We ran HSE06 ΔSCF on r²SCAN geometries on an In atom (with a share of the trapped electrons; neighbours O at 2.14, 2.16, 2.19, 2.22 and 2.29 Å; nearest metal In at 2.86 Å; 2.12 Å from the defect) at an O vacancy (charge 0; the missing O was bonded to 4 In; nearest metals In at 1.9 Å, In at 2.1 Å, In at 2.3 Å, In at 2.8 Å and In at 3.9 Å) in am-In₂O₃ (remark: not checked against measurements; a learned potential made the glass; the structure isn't a minimum in HSE06; it may ionize in a larger cell) and found that its ΔEB(In 3d) with respect to the pristine-film In average is -0.26 eV.

When a Zn-on-Ge substitution in tetragonal germanium dioxide (charge +1, spin 3/2, about C2h symmetry, nucleus: O with 3 Ge at 1.89 to 1.90 Å, 2.62 Å from the atom with the most spin, mean of 4 alike) is calculated with HSE06, the a_iso(¹⁷O) is -1.34 MHz, the electron–nuclear dipolar coupling constant T for ¹⁷O (A∥ = A_iso + 2T) is -1.98 MHz, the ¹⁷O quadrupole coupling constant is 7.66 MHz, the asymmetry parameter η is 0.16, the Voronoi spin population of the atom is 0.032 electrons and the l = 0 projected spin population in the atom's PAW sphere is 0.001 electrons.

When a stepped Ir(100) surface with a single Bi adatom at a close-packed step is calculated with r²SCAN+rVV10, the distance to the nearest Ir atom at the step's foot is 2.79 Å, the qB at the foot of the step is 0.64 e and the Hirshfeld spin moment, absolute value, at the step's foot is 0.00 μ_B.

When the band of the O-H stretch of hydrogen-bonded OH bonded to Si (one mode per cell) at the reacting site after the step O-SiMe3* + WF6 → O-WF5* + SiMe3F (earlier: SiMe3(NMe2) binds at O-H and loses NMe2 as HNMe2) on OH-terminated α-cristobalite SiO₂(101) with 4.9 single Si-OH groups per nm² (1.6 nm² cell) is calculated with PBEsol (remark: the product may have lower forms), the d_avg of the bonds involved in the stretching mode is 0.978 Å.

When the AlH(CH₃)₂* → AlH(CH₃)* + CH₃* step on a mixed Al/Ni-terminated NiAl(110) slab carrying 3.7 co-adsorbed Cp per nm² (1.64 nm² cell) is calculated with harmonic transition-state theory on optB88-vdW//rev-vdW-DF2 (remark: the same calculation in rev-vdW-DF2 missed its lab check on clean surfaces' barriers; the barrier may be far too high, as the path may not begin at the reactant's lowest pose; any barrier to entering the layer is left out), the log10(sr) at 300 °C, with sr the reactive sticking coefficient without blocking by the layer is -2.0.

We ran HSE06 on Y on Hf's site next to interstitial H in monoclinic HfO2 [P21/c] (charge -1, spin 1/2, about C1 symmetry, nucleus: Hf with 7 O at 2.04 to 2.26 Å, 5.64 Å from the atom with the most spin) (remark: hardly checked against measurements for such a metal; this charge is never the stable one; the orbital term is left out, and may be large; the isotropic part lacks core polarization) and found that its principal component of A(¹⁷⁷Hf) with the smallest absolute value is 15.3 MHz, its ¹⁷⁷Hf principal hyperfine coupling constant (middle by magnitude) is 16.3 MHz and its largest-magnitude principal value of the ¹⁷⁷Hf hyperfine tensor is 16.7 MHz.

When Sn on Zn's site in zinc-blende ZnS [F-43m] (in its lowest form at each charge) is calculated with HSE06 (remark: not checked against measurements), the (2+/+) CTL above the VBM is 1.62 eV, the d(ET − EV)/dp, +2/+1 level is 0 meV/GPa and the ∂(E_CBM − ε(+2/+1))/∂P is 64 meV/GPa.

When an O atom (bonded to 2 In and 1 Zn; 3.42 Å from the defect) at interstitial H (charge -1; as a hydroxyl; nearest metals Zn at 2.2 Å, In at 2.3 Å, In at 2.4 Å, In at 2.6 Å and Zn at 2.7 Å) in amorphous InZnO_x (In/Zn = 2/1) is calculated with LAK on r²SCAN geometries (remark: such values missed their lab check; a learned potential made the glass; it may ionize in a larger cell; metals trap two of the electrons, and in HSE06 such forms are almost never as stable as charge +1; includes a lasting rearrangement of the glass), the oxygen-17 quadrupolar coupling C_Q is 4.09 MHz.

When the etch step *Ta + *OH + HF(g) + H2O(g) → *Ta-F + H2O(g) + H2O(g) (HF turning OH into H2O, with H2O as the proton's relay) on amorphous Ta2O5 with 4.7 OH per nm² (at a site with one Ta that starts bonded to O at 1.88, O at 1.89, O at 1.90, O at 1.91 and O at 2.05 Å, 1.27 nm² cell) is calculated with transition-state theory on HSE06-D3(BJ)//r²SCAN+rVV10 (remark: not checked against measurements; one patch of a glass that a learned potential made; the products lie above the transition state; the saddle may be that of another motion; the surface is metastable, as it has a lower form), the log10 of the rate constant in s⁻¹ for reaction from the adsorbed state at 25 °C is 3.8, the log10 of the rate constant in s⁻¹ for reaction from the adsorbed state at 250 °C is 7.2 and the log10 of the rate constant in s⁻¹ for reaction from the adsorbed state at 600 °C is 9.0.

We ran PBE0-D3(BJ) on r²SCAN+rVV10 geometries on the reaction Ca-O + H2 → Ca-H + H-O of one molecule with one Ca-O bond in amorphous CaMgSi2O6 (mean over 3 typical bonds) (remark: barely checked against measurements; a learned potential made the glass; probably about 0.2 eV too low, to judge by coupled cluster on molecules; the search is unsure in glasses with a metal; many such bonds gave no path; at some sites the attacked bond doesn't fully break; at some sites it includes a lasting rearrangement of the glass) and found that its E(TS) − E(free molecule) − E(empty glass) is 2.35 eV.

When interstitial H in amorphous In-Al-Zn oxide (In:Al:Zn = 3:1:2) is calculated with HISS (remark: a learned potential made the glass; leaves out levels buried in the valence band), the site-to-site spread (SD) of the occupied H Kohn-Sham eigenvalue, charge state -1 is 0.23 eV.

We ran RPBE on r²SCAN geometries on vacancy-mediated migration of Cd in TiAl₃ (titanium trialuminide) [I4/mmm] (on Al's site, paired with a vacancy of Al, rich limits set by the pure elements or spontaneous vacancies, ignoring other compounds) (remark: the same calculation in r2SCAN missed its lab check; an upper bound; diffusion in real samples may be far faster) and found that its activation energy of diffusion with equilibrium vacancies, Ti-rich is 2.45 eV and its activation energy of diffusion with equilibrium vacancies, Al-rich is 2.97 eV.

We ran rev-vdW-DF2//r²SCAN+rVV10 on the etch step (*Ge)(*Si)GeCl2 + HCl(g) → (*Ge)GeCl3 + *SiH (HCl breaking the Ge-Si back bond; once the site has reacted with 1 HCl) on Si0.5Ge0.5(100)-(2×1), with one Cl on each dimer atom (at the Ge that starts bonded to Cl at 2.17, Cl at 2.18, Si at 2.41 and Ge at 2.45 Å, whose 2.41 Å bond breaks, 1.22 nm² cell) (remark: not checked against measurements; includes the strain of a crowded layer; one random arrangement of the alloy) and found that its binding energy of the reactant to the surface (negative if bound) is -0.19 eV and its ΔE (separated reactants → product) is -0.39 eV.

We ran HSE06 on a H–Mg defect pair (Hᵢ–Mg_Zr) in baddeleyite (zirconia) (charge 0, spin 1/2, about C1 symmetry, nucleus: H with 1 O at 0.99 Å, 1 Mg at 2.12 Å and 1 Zr at 2.50 Å, part of the defect, 2.94 Å from the atom with the most spin) (remark: this charge is never the stable one) and found that its ¹H principal hyperfine coupling constant (smallest in magnitude) is -1.79 MHz, its intermediate-magnitude principal value of the ¹H hyperfine tensor is -4.19 MHz and its ¹H principal hyperfine coupling constant (largest in magnitude) is 4.34 MHz.

We ran r²SCAN on HSE06 geometries on an Y–La defect pair (Y_Hf–La_Zr) in HfZrO₄ (HZO) [Pc] (polar orthorhombic phase, Hf and Zr in alternate (001) planes, charge -1, spin 1/2, about C1 symmetry, nucleus: O with 1 O at 2.08 Å, 2 Hf at 2.19 to 2.34 Å and 2 Zr at 2.21 to 2.27 Å, 2.08 Å from the atom with the most spin) (remark: this charge is never the stable one; in a test radical the isotropic part was over 25% off the all-electron value) and found that its a_iso(¹⁷O) is -84.3 MHz and its electron–nuclear dipolar coupling constant T for ¹⁷O (A∥ = A_iso + 2T) is -61.5 MHz.

We ran binary-encounter-Bethe (BEB) theory on G0W0 levels//ωB97X-D3(BJ) on gaseous ZrBr3 (name: zirconium tribromide) (remark: not checked against measurements) and found that its electron-impact total ionization cross section (TICS) at 70 eV is 17.3 Å², its electron-impact total ionization cross section (TICS) at 100 eV is 16.2 Å², its electron-impact total ionization cross section (TICS) at 200 eV is 12.1 Å², its electron-impact total ionization cross section (TICS) at 500 eV is 6.80 Å² and its electron-impact total ionization cross section (TICS) at 1000 eV is 4.05 Å².